First-principles data

| compound | case | theory | remark | result |
|---|---|---|---|---|
| amorphous In-Ga-Zn-O (In:Ga:Zn = 1:1:4) | hydroxyl's O at interstitial H (charge +1) | r²SCAN with half a core hole | such values missed their lab check; a learned potential made the glass; some sites include a lasting rearrangement of the glass | 1σ spread in the O K-edge centroid shift across 15 sites 0.25 eV; O K-edge XAS center-of-mass shift vs. the same atom with no defect (avg. of the 3 sites with 1 O–Ga and 2 O–Zn bonds) 1.42 eV; O K-edge XAS center-of-mass shift vs. the same atom with no defect (avg. of the 4 sites with 1 O–In and 2 O–Zn bonds) 1.50 eV; shift of the centroid of the O K-edge absorption (relative to the same atom without the defect, mean over the 3 sites where it's bonded to 3 Zn) 1.25 eV |
| amorphous In-Ga-Zn-O (In:Ga:Zn = 10:1:1) | hydroxyl's O at interstitial H (charge +1) | r²SCAN with a full core hole | such values missed their lab check; a learned potential made the glass; some sites aren't minima in HSE06; some sites include a lasting rearrangement of the glass | 1σ spread in the O K-edge centroid shift across 15 sites 0.19 eV; shift of the centroid of the O K-edge absorption (relative to the same atom without the defect, mean over the 4 sites where it's bonded to 2 In) 1.03 eV; O K-edge XAS center-of-mass shift vs. the same atom with no defect (avg. of the 4 sites with 2 O–In and 1 O–Zn bonds) 0.87 eV; shift of the centroid of the O K-edge absorption (relative to the same atom without the defect, mean over the 7 sites where it's bonded to 3 In) 1.00 eV |
| amorphous In-Ga-Zn oxide (In:Ga:Zn = 1:3:6) | O atom (of those within 4 Å) whose 1s level changes most at an O vacancy (charge +2) | r²SCAN with half a core hole | such values missed their lab check; a learned potential made the glass; some sites aren't minima in HSE06; some sites include a lasting rearrangement of the glass | 1σ spread in the O K-edge centroid shift across 17 sites 0.26 eV; O K-edge XAS center-of-mass shift vs. the same atom with no defect (avg. of the 3 sites with 2 O–Ga and 1 O–Zn bonds) -0.14 eV; shift of the centroid of the O K-edge absorption (relative to the same atom without the defect, mean over the 3 sites where it's bonded to 1 In, 1 Ga and 1 Zn) 0.01 eV; shift of the centroid of the O K-edge absorption (relative to the same atom without the defect, mean over the 4 sites where it's bonded to 1 In, 1 Ga and 2 Zn) 0.00 eV |